{"formula": "monoclinic HfO₂", "case": "Sr–Sn complex (Sr_Hf–Sn_Hf), charge -1, spin 1/2, about C1 symmetry, nucleus: Sr with 7 O at 2.27 to 2.52 Å, part of the defect, 4.45 Å from the atom with the most spin", "xc": "PBEsol on HSE06 geometries", "remark": "this charge is never the stable one; the sign means little, as η is near 1", "⁸⁷Sr quadrupolar coupling constant C_Q [MHz]": 77.8}